DFT results

| Compound | System | Functional | Remark | s-channel spin population in the atom's projector augmented-wave sphere [electrons] | Atomic p spin population (PAW sphere) [electrons] | d component of the site-projected spin magnetisation (PAW sphere) [electrons] |
|---|---|---|---|---|---|---|
| InGaZnO4 quenched into the amorphous state at 270 K ps⁻¹ | In atom (neighbours O at 2.12, 2.14, 2.16, 2.19, 2.27 and 2.34 Å; nearest metal Zn at 2.89 Å; 4.63 Å from the defect) at an O vacancy holding one H (charge 0; as H on metal; the missing O was bonded to 1 In, 1 Ga and 1 Zn; nearest metals Zn at 1.7 Å, In at 2.1 Å, Ga at 2.5 Å, Zn at 3.2 Å and Zn at 3.5 Å) | DFT (r2SCAN) | a learned potential made the glass; this form is never the stable one in HSE06 | 0.002 | 0.000 | 0.000 |